With hybrid DFT (HSE06), we obtain for copper chromium diselenide (R3m, No. 160) a computed band gap of 0.62 eV.

Calculations on BaNiRhP2 (I-4m2) with MS-B86bl yield a computed band gap of 0.00 eV.